Computed values

Q: What does r2SCAN+rVV10 give for h-boron nitride (space group P63/mmc) (300 K)?
A: The median heat-carrier speed in the least thermally conductive direction is 2.3 km s⁻¹ and the τ_median of heat carriers along the axis of smallest κ is 7.2 ps.

Q: What does DFT (r2SCAN) give for post-perovskite calcium ruthenium trioxide (600 K)?
A: The median heat-carrier speed in the least thermally conductive direction is 2.7 km s⁻¹ and the τ_median of heat carriers along the axis of smallest κ is 5.7 ps.

Task: estimate the r2SCAN+rVV10 result for L-antimony(III) oxyfluoride (300 K).
Answer: median group speed of heat-carrying modes in the direction of best heat conduction 2.3 km s⁻¹ and median lifetime of the phonons responsible for heat conduction along the easiest heat-flow direction 2.1 ps

Task: estimate the r2SCAN+rVV10 result for TiSb3S8 (space group R-3m) (at 600 K).
Answer: median heat-carrier speed in the least thermally conductive direction 1.6 km s⁻¹ and τ_median of heat carriers along the axis of smallest κ 37 ps

Q: What does DFT (r2SCAN) give for NaBeSb (space group P63/mmc) (600 K)?
A: The median group speed of heat-carrying modes in the direction of best heat conduction is 2.3 km s⁻¹ and the median lifetime of the phonons responsible for heat conduction along the easiest heat-flow direction is 4.6 ps.

Q: What does r2SCAN+rVV10 give for PdS2 (space group C2/m) (at 600 K)?
A: The median group speed of heat-carrying modes in the direction of best heat conduction is 2.5 km s⁻¹ and the median lifetime of the phonons responsible for heat conduction along the easiest heat-flow direction is 5.2 ps.

Q: What does r2SCAN+U+rVV10 give for NiSO4 (nickel sulfate) (space group P21/m) (600 K)?
A: The median group speed of heat-carrying modes in the direction of best heat conduction is 2.7 km s⁻¹ and the median lifetime of the phonons responsible for heat conduction along the easiest heat-flow direction is 2.6 ps.

Task: estimate the r2SCAN+rVV10 result for InCrSe3 (space group Pnma) (300 K).
Answer: median group speed of heat-carrying modes in the direction of best heat conduction 1.5 km s⁻¹ and median lifetime of the phonons responsible for heat conduction along the easiest heat-flow direction 26 ps